The band of the C-H stretch of CH3 bonded to N (the higher in wavenumber of 2 such; one mode per cell) at the reacting site after the step SiMe3(NMe2) → SiMe3* + NMe2* on bare β-Si3N4(0001) (1.5 nm² cell) was studied in rev-vdW-DF2 (remark: the product may have lower forms), where its average length of the stretching bonds equals 1.103 Å. Within r2SCAN+rVV10, the band of the C-H stretch of CH3 bonded to three Mo (the lower in wavenumber of 2 such; one mode per cell) at the reacting site after the step Pt(MeCp)Me3 → Pt(MeCp)Me2* + Me* on bare Mo(110) (1.1 nm² cell) (remark: other bonds also changed, which the equation doesn't show; the product may have lower forms) is found to have an average length of the stretching bonds of 1.127 Å and a Cartesian IFC between the bonded atoms in the bond direction of 22.2 eV/Å². The band of the symmetric N-C stretch of CH3 bonded to N (4 modes per cell) at the reacting site after the step Ti(NMe2)4 → Ti(NMe2)3* + NMe2* on Ru(0001) + 1/4 ML O (hcp hollows, 2×2) (1.0 nm² per periodic cell) was studied in rev-vdW-DF2 (remark: the product may have lower forms), where its average length of the stretching bonds equals 1.462 Å. Within rev-vdW-DF2, the band of the Mo-N stretch of N bonded to C and Mo (mixed with the C-N stretch of N bonded to C and Mo; rock of CH3 bonded to C; one mode per cell) at the reacting site after the step O-H* + Mo(NtBu)2(NMe2)2 → O-Mo(NtBu)2(NMe2)* + HNMe2 on (101) surface of α-cristobalite SiO2 with 4.9 Q³ silanols/nm² (1.6 nm² per periodic cell) (remark: the product may have lower forms) is found to have an average length of the stretching bonds of 1.788 Å.